DFT-r2SCAN run on Ru (space group P63/mmc), ordered alloy with Os on 1 of 16 Ru sites, neutral Ru15Os cell of symmetry P-6m2 (remark: good to about 1 Å³) finished: volume change per Os atom (from the pure host) = 0.5 Å³